At the HSE06 hybrid DFT level, Au4Ag2Sn3 (C2/m) shows a formation enthalpy of -0.05 eV atom⁻¹.
At the RPA@r2SCAN level, PdSi2 (I4/mmm) shows a formation enthalpy of 0.14 eV atom⁻¹.
According to r2SCAN+rVV10, Pd₂AuTe₆ (P-31m) (+2.4% biaxial strain in the (0001) plane) has a V/N of 25.4 A^3/atom.
At the r2SCAN meta-GGA level, Y₂Hf₃NbRh₆ (I4mm) shows a D(E) averaged from about 0.4 eV below to about 0.4 eV above E_F of 0.734 states/eV per atom.
At the DFT-LDA level, YCrNi₆ (P4/mmm) shows a lowest Γ-point phonon frequency excluding acoustic modes (imaginary reported as negative) of 103.8 1/cm.
According to DFT-LDA, MoRu₂B₄ (Immm) has a V/N of 9.0 A^3/atom.
According to TASK, LiZrPtGa (F-43m) has a conduction-band effective mass of 2.25 mₑ.
According to r2SCAN meta-GGA, MnPd₅As (P4/mmm) (spins parallel) has a D(E) averaged from about 0.4 eV below to about 0.4 eV above E_F of 0.319 states/eV per atom, a spin polarization P close to the Fermi level of 23.49 % and a maximum spin magnetic moment on a single atom of 4.217 μB.
At the PET-MAD-S 1.6 (machine-learned potential) level, InAlS₃ (P6₃/mmc) (-2% biaxial strain in the (10-10) plane) shows a V/N of 20.3 A^3/atom.
At the SevenNet-l3i5 (machine-learned potential) level, FeCo₃Ge (Cmcm) shows a V/N of 11.5 A^3/atom.
At the GGA-PBEsol level, Ca₂AlGaN₂ (P4mm) (remark: doubtful) shows a D(E) averaged from about 0.4 eV below to about 0.4 eV above E_F of 0.167 states/eV per atom.
At the MS-B86bl level, LaYCN2O2 (P3m1) (remark: doubtful: the cell isn't fully relaxed) shows a hole conductivity effective mass (directional harmonic mean) of 2.380 mₑ.
According to r2SCAN meta-GGA, AlIn₄Sb₃As₂ (R3m) has a mass density of 5.313 g/cm³, a nearest-neighbor distance averaged over all atoms of 2.666 Å, a lattice constant a of 4.458 Å, a unit cell dimension c of 54.56 Å and an average of the 4 shortest interatomic distances from the In site of 2.752 Å.
At the PBEsol+SOC level, MgVO₃ (Cmcm) shows a maximum spin magnetic moment on a single atom of 0.993 μB and a maximum absolute local orbital moment of 0.024 μB.
According to HSE06 hybrid DFT, LiCuZnHfS₄ (P222) has a calculated minimum vertical band gap of 2.686 eV and a hole conductivity effective mass (directional harmonic mean) of 1.364 mₑ.
According to EAM (force field), Fe₂PtPdNi₄ (Pmm2) has a G_H of 53.91 GPa, an isotropic Young's modulus in the Voigt–Reuss–Hill (VRH) scheme of 146.1 GPa, a Poisson's ratio (Hill) of 0.355, a longitudinal acoustic velocity (polycrystalline average) of 4.608 km s⁻¹, a polycrystalline transverse sound velocity of 2.184 km s⁻¹ and a Debye temperature from elastic constants of 320.4 K.
According to MACE-MPA-0 (machine-learned potential), CoCu4Sn7 (Cmm2) has a bulk modulus B of 61 GPa.
At the PET-OMat-S (machine-learned potential) level, ZnCrO₂ (Cmmm) (remark: doubtful: it relaxed to a cell whose proportions differ from the given one's by over 8%) shows a bulk modulus B of 122 GPa.
According to GGA-PBEsol, Y₄S₃O₄ (Amm2) (at 3 GPa) has a conduction-band effective mass of 0.33 mₑ.
At the rev-vdW-DF2 level, C₄Cl₃CoO₄Ge (R3) (at 2 GPa) shows a conduction-band effective mass of 1.83 mₑ.
According to GGA-PBEsol, Cu₂MnSnS₄ (Fmm2) has a Debye temperature from elastic constants of 282.0 K.
At the DFT-LDA level, In₄SnTe₄ (Pa-3) shows an elastic stiffness constant C44 of 16.35 GPa and a Poisson's ratio (Hill) of 0.399.
At the rSCAN level, Cs₄CdIn₂Cl₁₂ (R-3m) shows a conduction-band effective mass of 0.37 mₑ.
At the GGA-PBEsol level, Zn₃STe₂ (P1) (remark: doubtful: the result may have an error that comes from the set-up or the analysis) shows a mean first-shell distance at the Zn site of 2.532 Å.